HSE06+D3(BJ) predicts that a neutral S vacancy (site 2 of 2) in In6TeS2Se3 (Cm) (36-atom cell) has a computed largest E$_g$ near the Fermi energy of 0.996 eV and a computed gap between the highest occupied and lowest unoccupied levels of 0.996 eV.
MACE-MPA-0 (machine-learned potential) gives Ag$_4$Au$_3$ (No. 71) a lowest zone-center optical phonon frequency (negative if imaginary) of 33.78 cm-1.
DFT-PBEsol gives Ge$_5$Hf$_{10}$Mo (No. 38) (large pair separation) (remark: doubtful) an energy of the pair relative to the two isolated defects of 0.319 eV.
DFT-r2SCAN predicts that Rh$_{\mathrm{i}}^{0}$ in Ge$_2$HfRh$_3$ (No. 194) (cell size N$_{atoms}$ = 36) has an electronic DOS in a window of about ±0.4 eV centered on the Fermi energy of 0.359 states/eV per atom.
PET-OMAD-S (machine-learned potential) predicts that BaSr2Zn (P4mm) has a VRH shear modulus G of 10.73 GPa, a Hill-averaged Young's modulus of 25.86 GPa, an elastic modulus C$_{11}$ of 34.09 GPa, an elastic modulus C$_{12}$ of 4.37 GPa, an elastic modulus C$_{13}$ of 8.23 GPa and an elastic modulus C$_{33}$ of 22.91 GPa.
DFT-r2SCAN predicts that a Ga$_2$Si$_2$Sr(11$\bar{2}$0) slab (No. 164) (film thickness 6.3 Å) has a specific surface energy of 0.75 J m⁻².
DFT-HSE06 predicts that a GaIn$_2$Zr(100) slab (No. 139) (film thickness 4.1 Å) (remark: doubtful: it includes the strain energy of another functional's geometry) has a specific surface energy of 1.33 J m⁻².
r²SCAN+D3(BJ)-ATM gives S$_{\mathrm{Ag}}^{0}$ in AgS$_2$Y (No. 156) (36-site supercell, all Δμ = 0 relative to the elemental phases) (remark: doubtful: it includes the strain energy of another functional's geometry) a formation enthalpy of 1.64 eV.
PET-OMat-S (machine-learned potential) predicts that Zn$_{\mathrm{Al}}$ (site 4 of 4) in Al$_8$Mo$_3$ (No. 12) (substitution level 1/24) has a substitution energy of 0.43 eV.
AM05 predicts that Ge$_{\mathrm{Al}}$ in Al$_4$Pt$_4$Sr$_3$ (No. 121) (substitution level 1/12) (remark: doubtful: it includes the strain energy of another functional's geometry) has a substitution energy of 0.11 eV.
PBEsol+SOC predicts that Ge$_{\mathrm{S}}$ in B3 beryllium monosulfide (substitution level 1/27) has a total spin moment per cell of 1.983 μ_B, a maximum site-projected spin moment of 0.555 μ_B and a max. abs. orbital moment on a single atom of 0.030 μ_B.
DFT-r2SCAN gives Va$_{\mathrm{Si}}^{0}$ (next to 1 Mo, 5 Si and 4 W) in ordered W$_{0.8}$Mo$_{0.2}$Si$_2$ (No. 71) (30-site supercell, all Δμ = 0 relative to the elemental phases) a formation enthalpy of 2.73 eV.
DFT-PBEsol gives Si$_5$Sn$_2$ (No. 12) a lowest zone-center optical phonon frequency (negative if imaginary) of 53.27 cm-1.
PET-OMat-S (machine-learned potential) predicts that Ta2CoAl3 (P63/mmc) has a bulk elastic modulus of 164 GPa.
DFT-r2SCAN predicts that ordered NbMo$_{0.75}$W$_{0.25}$B (No. 8) has an electronic DOS in a window of about ±0.4 eV centered on the Fermi energy of 0.333 states/eV per atom and a mixing enthalpy with respect to Cmcm NbMoB and Cmcm NbWB of -0.405 meV/atom.
DFT-HSE06 gives Ge$_2$Ru$_2$Sr (No. 70) (remark: doubtful: it includes the strain energy of another functional's geometry) an E$_{form}$ of -0.60 eV/atom.